First-principles data

Formula	Symmetry	measured	Method	Remark	Result
silver cobaltite	#166	-	PBEsol	doubtful: the cell is unstable against strain in DFT	elastic constant C11 314.6 GPa; elastic constant C12 127.6 GPa; elastic constant C13 80.13 GPa; elastic constant C33 146.6 GPa; elastic constant C44 -20.77 GPa
PbSnPBi	R3m	-	PET-MAD-S 1.6 (machine-learned potential)	doubtful: it relaxed to a cell whose proportions differ from the given one's by over 8%	elastic constant C11 34.52 GPa; elastic constant C12 45.74 GPa; elastic constant C13 24.23 GPa; elastic constant C33 23.93 GPa; elastic constant C44 4.54 GPa
FePtCdPb	P4mm	-	SevenNet-l3i5 (machine-learned potential)	-	elastic constant C11 104.4 GPa; elastic constant C12 107.8 GPa; elastic constant C13 106.5 GPa; elastic constant C33 127.5 GPa; elastic constant C44 16.42 GPa
AgCd	Pm-3m	-	MACE-MPA-0 (machine-learned potential)	-	elastic constant C11 63.72 GPa; elastic constant C12 67.85 GPa; elastic constant C44 39.03 GPa
BaMg2PAs	P4mm	-	PET-OMat-S+D3(BJ) (machine-learned potential)	-	elastic constant C11 81.78 GPa; elastic constant C12 11.70 GPa; elastic constant C13 31.23 GPa; elastic constant C33 60.20 GPa; elastic constant C44 -17.92 GPa
Co1 Ir1 Ru2 Si8	#160	-	SevenNet-l3i5 (machine-learned potential)	-	elastic constant C11 152.3 GPa; elastic constant C12 132.8 GPa; elastic constant C13 158.6 GPa; elastic constant C33 295.8 GPa; elastic constant C44 56.70 GPa
Bi2 Cd1 Mg2	#164	-	SevenNet-l3i5 (machine-learned potential)	-	elastic constant C11 28.36 GPa; elastic constant C12 41.45 GPa; elastic constant C13 29.90 GPa; elastic constant C33 55.06 GPa; elastic constant C44 -8.50 GPa
Hf1 Mo1 Si1	#216	-	PET-OMat-S (machine-learned potential)	-	elastic constant C11 125.8 GPa; elastic constant C12 107.7 GPa; elastic constant C44 -18.46 GPa
Co2 Ge1 Ni2 Sn1	#156	-	SevenNet-l3i5 (machine-learned potential)	-	elastic constant C11 252.2 GPa; elastic constant C12 169.7 GPa; elastic constant C13 130.6 GPa; elastic constant C33 215.4 GPa; elastic constant C44 22.02 GPa
As2 Cd3 Cs2 Se1	#191	-	PBE	doubtful: the cell is unstable against strain in DFT	elastic constant C11 7.89 GPa; elastic constant C12 29.46 GPa; elastic constant C13 1.38 GPa; elastic constant C33 14.11 GPa; elastic constant C44 0.68 GPa
Ta2Te5	I4/mmm	-	MACE-MPA-0 (machine-learned potential)	-	elastic constant C11 48.16 GPa; elastic constant C12 53.61 GPa; elastic constant C13 24.48 GPa; elastic constant C33 36.38 GPa; elastic constant C44 4.90 GPa
dipalladium silicide	#194	-	PET-OMat-S (machine-learned potential)	-	elastic constant C11 212.3 GPa; elastic constant C12 242.9 GPa; elastic constant C13 130.3 GPa; elastic constant C33 178.7 GPa; elastic constant C44 55.98 GPa
titanium disilicide	#225	-	PET-MAD-S 1.6 (machine-learned potential)	doubtful: the cell is unstable against strain in DFT	elastic constant C11 49.53 GPa; elastic constant C12 146.4 GPa; elastic constant C44 -106.7 GPa
bcc metallic lead	-	-	PBE	doubtful: the cell is unstable against strain in DFT	elastic constant C11 24.20 GPa; elastic constant C12 46.22 GPa; elastic constant C44 16.58 GPa
fcc indium metal	-	-	PET-OMat-S (machine-learned potential)	-	elastic constant C11 26.67 GPa; elastic constant C12 38.25 GPa; elastic constant C44 21.03 GPa
Cu2 Li1 Rb1 Te2	#164	-	PET-OMAD-S (machine-learned potential)	-	elastic constant C11 78.84 GPa; elastic constant C12 29.16 GPa; elastic constant C13 14.99 GPa; elastic constant C33 51.60 GPa; elastic constant C44 7.27 GPa
YGaAlN3	P3m1	-	PET-OMat-S (machine-learned potential)	doubtful: the cell is unstable against strain in DFT	elastic constant C11 330.6 GPa; elastic constant C12 134.3 GPa; elastic constant C13 76.53 GPa; elastic constant C33 402.2 GPa; elastic constant C44 -25.79 GPa
dicopper oxide	#224	C11 121 GPa, C12 100.3 GPa (pulse-echo), C44 13.6 GPa (cuprite, 293 K)	PET-OMat-S (machine-learned potential)	-	elastic constant C11 100.0 GPa; elastic constant C12 111.0 GPa; elastic constant C44 4.15 GPa
Bi2 Mg4 Se1	#123	-	PET-OMat-S (machine-learned potential)	-	elastic constant C11 63.93 GPa; elastic constant C12 7.68 GPa; elastic constant C13 9.97 GPa; elastic constant C33 83.65 GPa; elastic constant C44 17.56 GPa
Se4 Sn1 Ta1	#187	-	PBE+D3(BJ)	doubtful: the cell is unstable against strain in DFT	elastic constant C11 129.1 GPa; elastic constant C12 42.70 GPa; elastic constant C13 17.37 GPa; elastic constant C33 57.52 GPa; elastic constant C44 -58.28 GPa
Ba1 P2 Sn2	#139	-	PET-MAD-S 1.6 (machine-learned potential)	-	elastic constant C11 70.34 GPa; elastic constant C12 31.13 GPa; elastic constant C13 16.94 GPa; elastic constant C33 68.09 GPa; elastic constant C44 -1.03 GPa
Ga3 N4 Sb1	#215	-	PET-OMat-S (machine-learned potential)	doubtful: the cell is unstable against strain in DFT	elastic constant C11 170.2 GPa; elastic constant C12 104.5 GPa; elastic constant C44 -146.1 GPa
Hf1 O6 Pb2 Ti1	#99	-	MACE-MPA-0 (machine-learned potential)	-	elastic constant C11 240.1 GPa; elastic constant C12 75.10 GPa; elastic constant C13 80.38 GPa; elastic constant C33 104.3 GPa; elastic constant C44 -126.4 GPa
B1 In1 N2	#156	-	PET-OMAD-S (machine-learned potential)	-	elastic constant C11 89.07 GPa; elastic constant C12 257.5 GPa; elastic constant C13 109.5 GPa; elastic constant C33 544.0 GPa; elastic constant C44 61.80 GPa
C1 Hf1 N1 Si1	#160	-	PBEsol	doubtful: the cell is unstable against strain in DFT	elastic constant C11 383.9 GPa; elastic constant C12 249.6 GPa; elastic constant C13 95.94 GPa; elastic constant C33 518.1 GPa; elastic constant C44 -8.40 GPa
In1 Na1 Te2	#140	-	PBEsol	-	elastic constant C11 27.57 GPa; elastic constant C12 27.44 GPa; elastic constant C13 10.59 GPa; elastic constant C33 67.48 GPa; elastic constant C44 9.49 GPa
Al2NP	P-6m2	-	PET-MAD-S 1.6+D3(BJ) (machine-learned potential)	doubtful: the cell is unstable against strain in DFT	elastic constant C11 169.8 GPa; elastic constant C12 239.7 GPa; elastic constant C13 26.65 GPa; elastic constant C33 35.19 GPa; elastic constant C44 1.70 GPa
As1 Br1 Cu1 Mg1	#123	-	PET-OMat-S (machine-learned potential)	-	elastic constant C11 45.11 GPa; elastic constant C12 80.02 GPa; elastic constant C13 32.26 GPa; elastic constant C33 132.4 GPa; elastic constant C44 20.82 GPa
NaAuSe	P63/mmc	-	r2SCAN	doubtful: the cell is unstable against strain in DFT	elastic constant C11 77.01 GPa; elastic constant C12 117.8 GPa; elastic constant C13 13.98 GPa; elastic constant C33 34.36 GPa; elastic constant C44 7.55 GPa
stannic oxide	#137	-	MACE-MPA-0 (machine-learned potential)	doubtful: the cell is unstable against strain in DFT	elastic constant C11 255.9 GPa; elastic constant C12 232.4 GPa; elastic constant C13 57.47 GPa; elastic constant C33 161.4 GPa; elastic constant C44 -18.48 GPa
Ga2 Mn1 Si1	#225	-	PET-OMat-S (machine-learned potential)	not the ground state	elastic constant C11 26.27 GPa; elastic constant C12 91.13 GPa; elastic constant C44 -5.71 GPa
sulphur	#152	-	SevenNet-l3i5 (machine-learned potential)	-	elastic constant C11 4.11 GPa; elastic constant C12 1.60 GPa; elastic constant C13 0.57 GPa; elastic constant C33 50.05 GPa; elastic constant C44 -0.11 GPa